Computed values

Compound & Space group & Case & Functional & Nearest-neighbor Au-O distance (charge state 0) [angstrom] & Au off-site displacement, q = 0 [angstrom] & Nearest-neighbor Au-O distance (charge state -1) [angstrom] & Au off-site displacement, q = -1 [angstrom] & Nearest-neighbor Au-Be distance (charge state -3) [angstrom] & Au off-site displacement, q = -3 [angstrom] \\
\hline
wurtzite beryllium oxide & P6$_{3}$mc & substitutional gold on the beryllium site & DD-RSH-CAM & 2.02 & 0.10 & 2.07 & 0.09 & 2.18 & 0.12 \\